Crystal & Method & Remark & Result \\
\hline
P6/mmm TaB2(0001) on R-3m Sr3V2O8(01-15), fit 2 & r2SCAN+rVV10 with HSE06 band edges & this method failed a lab check: a barrier's change between two metals on one substrate & n-type SBH 0.944 eV; p-type SBH 4.29 eV \\
Fm-3m CaF2(110)/C2/c Y2SiO5(20-1) & r2SCAN+rVV10 & - & work of interfacial separation 1.00 J m⁻²; shortest nearest-neighbour distance across the interface 2.16 angstrom; interface dipole potential -1.52 eV \\